zinc-blende MgSe in F-43m was studied in SCAN0, where its theoretical band gap equals 4.66 eV. In the lab, MgSe (F-43m) shows a band gap of 4.0 eV (zincblende).